sodium lithium chloride (Na3LiCl4) (Imm2) was studied in hybrid DFT (HSE06), where its hole mass (harmonic mean over directions) equals 1.352 m_e, its shear modulus (Hill average) equals 6.13 GPa, its Young's modulus (Hill average) equals 16.76 GPa, its highest zone-centre vibration of the computed cell equals 291.5 cm⁻¹, its energy of mixing from LiCl and NaCl in the P63/mmc structure equals 18.86 meV/atom and its Poisson's ratio (Hill average) equals 0.366. Within PET-OMat-S (machine-learned potential), barium gold arsenide (Ba2AuAs) (Fm-3m) is found to have an energy of formation of -0.95 eV per atom. Within hybrid DFT (HSE06), AuZn2Al6 intermetallic (P-62m) is found to have a calculated band gap of 0.00 eV. AlB2-type MnB2 was studied in PBEsol+DMFT, where its largest lasting moment of a d shell in the paramagnet equals 1.808 μB and its largest instantaneous moment of a d shell equals 2.494 μB. Within Stillinger-Weber (force field), cadmium zinc selenide (CdZn2Se3) (P3m1) is found to have a lowest optical phonon at the zone centre (negative if imaginary) of 59.33 cm⁻¹. AlSiTe3 (P-31m) was studied in rVV10, where its calculated band gap equals 0.88 eV. Within N12-SX, Fr5CuO2S (P4/mmm) is found to have a calculated band gap of 1.67 eV. Within r²SCAN+SOC, L12 TiPt3 (Pm-3m) is found to have a density of states within about 0.4 eV of the Fermi level of 0.664 states/eV per atom.